Calculated properties

## CoNiB (Fmmm)
DFT (PBEsol) results
magnetization M: 0.2 μB/atom

## HfTi2VO8 (Cm)
DFT (r2SCAN) results
volume per atom: 12 Å³/atom

## Mg2Co2Ta2O9 (P-3c1)
PBE+U results
volume per atom: 11 Å³/atom

## 4H-ZnS, -4.5% biaxial strain in the (0001) plane, other dimensions held
DFT (PBE) results
minimum optical phonon frequency ω_min at the Γ point (imaginary modes negative): 48.96 1/cm
average electronic part of the relative permittivity: 5.905
isotropically averaged refractive index n(λ → ∞): 2.430
refractive index difference n_e − n_o: 0.066
measured: unstrained ZnS (phase not stated): refractive index 2.26 (at 3000 nm); unstrained ZnS (sphalerite, F-43m): electronic permittivity 5.2; unstrained ZnS (wurtzite, P63mc): size of the birefringence 0.02

## NbSi (Cmmm)
TPSS results
computed energy gap: 0.0 eV

## HfNb2N3 (I4/mmm), +1.5% biaxial strain in the (110) plane
DFT (PBEsol) results
average DOS within approximately ±0.2 eV of the Fermi level: 0.417 states/eV per atom
E(ε) − E(0): 9.522 meV atom⁻¹
mean in-plane normal stress in the tension-positive convention: 9.376 GPa

## ordered Si0.5Ge0.5 (F-43m), on the lattice of SiSn
DFT (r2SCAN) results
average nearest-neighbor distance: 2.604 Å
average nearest-neighbor distance at the 4-coordinate Ge site: 2.604 Å

## YScO3 (P63/mmc)
DFT (PBEsol) results
shear modulus (VRH average): 72.81 GPa
VRH Young's modulus: 190.2 GPa
ΔE relative to R-3: -22.44 meV atom⁻¹
ν_H: 0.306
longitudinal acoustic velocity (polycrystalline average): 7.570 km/s

## Sr3LaTaAl3O12 (Amm2)
DFT (PBEsol) results
distance from O to its farthest first-shell neighbor: 1.969 Å

## ordered NiGe0.25Si0.75 (Pm)
MACE-MPA-0 (machine-learned potential) results
minimum optical phonon frequency ω_min at the Γ point (imaginary modes negative): 132.0 1/cm

## InGaTe2, sheet
WC results
computed smallest direct gap: 1.351 eV

## rutile VO2 (P42/mnm), -2.4% biaxial strain in the (001) plane
DFT (PBE) results
cell length a: 4.476 Å
cell length c: 2.891 Å
density ρ: 4.756 g/cc
average nearest-neighbor distance: 1.899 Å
shortest O–neighbor distance in the first coordination shell: 1.899 Å
distance from O to its farthest first-shell neighbor: 1.922 Å
measured: unstrained VO2 (rutile, P42/mnm): a = 4.54 Å (X-ray diffraction); unstrained VO2 (tetragonal, P42/mnm): density 4.65 g/cm³ (theoretical density)

## SnGeSeTe (Pmc21), -2% biaxial strain in the (100) plane
r2SCAN+rVV10 results
volume per atom: 27 Å³/atom

## TaMoS3Se (P3m1), +2% uniaxial strain along [1-100]
rev-vdW-DF2 results
volume per atom: 20 Å³/atom

## SnSrHf2O6 (P4/mmm), at 3 GPa
HSE06@PBE results
computed smallest direct gap: 4.251 eV

## CaLa2BiO6 (R-3)
DFT (PBEsol) results
formation energy from the elements: -2.6 eV per atom